Computed values

At the LDA level, monoclinic Co3Se4 shows a net moment of 0.03 μB per atom.
When undoped TlPbI3 (Cmcm) is measured, the band gap is 2.3 eV. According to LDA, Bi substituting for Pb in TlPbI3 [Cmcm] (1 in 6) has a calculated widest gap near the Fermi level of 1.658 eV and a calculated gap between filled and empty levels of 0.000 eV.
At the LDA level, CaSn3Se3S [Pm-3m] (remark: doubtful: it includes the strain energy of another functional's geometry) shows an energy of mixing from CaSn3Se4 and CaSn3S4 in the Pm-3m structure of 15.20 meV/atom.
At the r2SCAN level, a neutral oxygen vacancy in LiCrO2 [C2/m] (supercell of 32 atoms) shows a net spin moment of the cell of 0.000 μB and a largest spin moment on one atom of 3.057 μB.
At the LDA level, the (11-20) surface of Ga2AlN3 [P3m1] (7.9 Å film) shows an electron affinity of 4.21 eV.
According to r2SCAN, Cd5MgS5Se [P31m] has a calculated band gap of 1.84 eV.
According to PBE, the Cd2HgSeTe2 (010) surface [Imm2] (slab thickness = 6.9 Å) has an ionization potential of 5.21 eV.
At the LDA level, a sheet of 3R-MoSe2 [R3m] (3 ML) shows a hole mass (harmonic mean over directions) of 0.945 m_e.
At the r2SCAN+SOC level, the HfPdBi (110) surface [I4mm] (slab thickness = 14.3 Å) shows a density of states within about 0.2 eV of the Fermi level of 0.648 states/eV per atom.
At the vdW-DF2 level, rutile VO2 [P4_2/mnm] shows a density of states within about 0.2 eV of the Fermi level of 0.505 states/eV per atom, a spin polarisation near the Fermi level of 99.38 % and a largest spin moment on one atom of 1.036 μB.
According to r2SCAN, ZnCdGaAl3O8 [R3m] has a calculated widest gap near the Fermi level of 3.521 eV and a calculated gap between filled and empty levels of 3.521 eV.
At the r2SCAN level, In5AlAs2Sb4 [Pm] shows an energy of formation of -0.29 eV per atom.
According to MACE-MPA-0 (machine-learned potential), the (010) surface of WMoGe2Si2 [Amm2] (9.3 Å film) has a surface energy of 1.58 J/m².
According to r2SCAN, the TiRu2Al (110) surface [P4/mmm] (slab thickness = 4.3 Å) (remark: doubtful) has a density of states within about 0.2 eV of the Fermi level of 1.083 states/eV per atom.
According to PBE+D3(BJ), a chlorine substitutional on sulfur (site 2 of 4) in ZrSnS4 [P-3m1] (1/24 substitution) has a lattice constant a of 3.659 Å, a lattice constant c of 23.08 Å, a mean distance from the doped site to its 3 nearest neighbours of 2.751 Å and a change in volume per atom of 0.743 %.
According to PET-OMat-S (machine-learned potential), an aluminum substitutional on silicon (site 9 of 9) in GeSi9 [R3m] (1/36 substitution) has a substitution energy of 0.69 eV.